formula & space group & system & functional & remark & result \\
\hline
Zr-Co-Bi compound ZrCoBi & F$\bar{4}$3m & - & r2SCAN meta-GGA & - & lowest zone-center optical phonon frequency (negative if imaginary) 176.8 1/cm \\
AlB2-type YB$_{2}$ & - & -1% biaxial strain in the (0001) plane & r2SCAN meta-GGA & - & lowest zone-center optical phonon frequency (negative if imaginary) 352.1 1/cm \\
BN & Fmm2 & +2.4% uniaxial strain along [100], other dimensions held & DFT-LDA & - & lowest zone-center optical phonon frequency (negative if imaginary) 759.8 1/cm \\
HfN (hafnium nitride) & P6$_{3}$/mmc & - & PET-OMat-S (machine-learned potential) & - & lowest zone-center optical phonon frequency (negative if imaginary) 120.7 1/cm \\
MgIr$_{2}$O$_{4}$ (magnesium iridium oxide) & Fd$\bar{3}$m & - & DFT (PBE) & - & lowest zone-center optical phonon frequency (negative if imaginary) 127.7 1/cm \\
Ag-Al compound AgAl$_{3}$ & P4/mmm & - & DFT (PBE) & - & lowest zone-center optical phonon frequency (negative if imaginary) 68.82 1/cm \\
ordered WTe$_{0.5}$Se$_{1.5}$ & - & two-dimensional (2D) nanosheet & DFT (PBE) & - & lowest zone-center optical phonon frequency (negative if imaginary) 86.41 1/cm \\
ordered CdTe$_{0.5}$Se$_{0.5}$ & P$\bar{4}$m2 & -4.5% biaxial strain in the (001) plane, other dimensions held & PBEsol+D3(BJ) & - & lowest zone-center optical phonon frequency (negative if imaginary) -30.80 1/cm \\
PbSi2C3 & Imm2 & - & PET-MAD-S 1.6+D3(BJ) (machine-learned potential) & - & lowest zone-center optical phonon frequency (negative if imaginary) 153.2 1/cm \\
Ag-Co-Al compound AgCoAl & I4mm & +4.5% biaxial strain in the (001) plane & DFT (PBEsol) & - & lowest zone-center optical phonon frequency (negative if imaginary) 137.6 1/cm \\
LuInN$_{2}$ (lutetium indium nitride) & P3m1 & on the lattice of ScInN2 & DFT-LDA & - & lowest zone-center optical phonon frequency (negative if imaginary) 84.80 1/cm; relative permittivity ε$_{r}$ (electronic contribution, averaged over directions) 6.608; direction-averaged n(0) 2.571 \\
AuZn4Al5 & Cm & - & PET-OMat-S (machine-learned potential) & - & lowest zone-center optical phonon frequency (negative if imaginary) 50.48 1/cm \\
Sb$_{2}$Se$_{2}$Te & - & two-dimensional (2D) nanosheet, +1.5% biaxial strain in its plane & DFT (PBE) & - & lowest zone-center optical phonon frequency (negative if imaginary) 42.28 1/cm \\
K$_{2}$PtC$_{2}$ (potassium platinum carbide) & P$\bar{3}$m1 & - & DFT (PBE) & - & lowest zone-center optical phonon frequency (negative if imaginary) 51.67 1/cm \\
Co-Fe-Ni compound CoFeNi$_{6}$ & Cmmm & - & SevenNet-0 (machine-learned potential) & - & lowest zone-center optical phonon frequency (negative if imaginary) 123.8 1/cm \\
rock-salt LaS & Fm-3m & +2% biaxial strain in the (001) plane & PBE+D3(BJ) & - & lowest zone-center optical phonon frequency (negative if imaginary) 240.2 1/cm \\
AlB7N6P2 & Pm & - & GFN1-xTB (tight binding) & - & lowest zone-center optical phonon frequency (negative if imaginary) -39.43 1/cm \\
BeCdSSe & R3m & - & PET-MAD-S 1.6+D3(BJ) (machine-learned potential) & - & lowest zone-center optical phonon frequency (negative if imaginary) 67.41 1/cm \\
ordered In$_{0.5}$Al$_{1.5}$O$_{3}$ & R3 & -2% biaxial strain in the (0001) plane & DFT (PBEsol) & - & lowest zone-center optical phonon frequency (negative if imaginary) 182.2 1/cm; relative permittivity ε$_{r}$ (electronic contribution, averaged over directions) 3.642; direction-averaged n(0) 1.908; birefringence Δn (n$_{e}$ − n$_{o}$) -0.010 \\
PbI$_{2}$ (lead iodide) & - & two-dimensional (2D) nanosheet & PET-OMat-S (machine-learned potential) & - & lowest zone-center optical phonon frequency (negative if imaginary) 53.47 1/cm \\
ordered Ta$_{0.5}$Nb$_{0.5}$N & P$\bar{6}$m2 & - & PET-OMAD-S (machine-learned potential) & - & lowest zone-center optical phonon frequency (negative if imaginary) 158.4 1/cm \\
Na3Cl2Br & P-6m2 & +3% biaxial strain in the (0001) plane, other dimensions held & DFT (PBEsol) & - & lowest zone-center optical phonon frequency (negative if imaginary) 49.99 1/cm; relative permittivity ε$_{r}$ (electronic contribution, averaged over directions) 2.631 \\
SnC$_{7}$ (tin carbide) & Cm & - & GFN1-xTB (tight binding) & doubtful: it relaxed to a cell whose proportions differ from the given one's by over 8% & lowest zone-center optical phonon frequency (negative if imaginary) 117.8 1/cm \\
MgAl2O4 & Imma & +2.4% biaxial strain in the (010) plane & DFT (PBE) & - & lowest zone-center optical phonon frequency (negative if imaginary) 213.1 1/cm \\